Calculated properties

With r²SCAN on HSE06 geometries, we obtain for the fluorine-aluminum pair (F_i–Al_Si) in alpha-quartz SiO2 (charge +1, spin 1/2, about C1 symmetry, nucleus: O with 1 Si at 1.66 Å and 1 Al at 1.74 Å, with the most spin) (remark: a lower, rearranged state exists; HSE06, which gave the structure, may spread the hole too far; in a test radical the isotropic part was over 25% off the all-electron value) an isotropic ¹⁷O hyperfine coupling a of -45.2 MHz and an axial ¹⁷O hyperfine coupling b (A∥ = a + 2b) of -62.3 MHz. With DD-PBE0 on HSE06 geometries, we obtain for an oxygen interstitial in o-HfO2 in #29 (charge -1, spin 1/2, about C1 symmetry, nucleus: O with 1 O at 2.00 Å and 4 Hf at 2.07 to 2.88 Å, part of the defect and with the most spin) (remark: this charge is never the stable one; the electron may be partly the host's own) an isotropic ¹⁷O hyperfine coupling a of -60.2 MHz, an axial ¹⁷O hyperfine coupling b (A∥ = a + 2b) of -89.5 MHz, a quadrupole coupling eQVzz/h of ¹⁷O of -8.15 MHz and a net spin on the atom (in its Voronoi cell) of 0.543 electrons.